DFT results

The coherent twin boundary on (111) in SiC (F-43m) (a rotation twin, under 2% tensile biaxial strain in the plane, repeated every 35 Å) was studied in DFT (r2SCAN) (remark: not checked against measurements; a shift away from the gap comes only from the repetition; not converged with the faults' spacing), where its calculated bandgap narrowing equals -0.060 eV, its VBM shift relative to the perfect crystal equals 0.002 eV and its conduction band minimum relative to that of the pristine bulk equals 0.062 eV. the bond scission of adsorbed C₂H₅ that gives C₂H₄* and H* on molybdenum (110) was studied in optB88-vdW//rev-vdW-DF2 (remark: not checked against measurements), where its reaction energy E_rxn, non-interacting separate adsorbates equals -0.51 eV.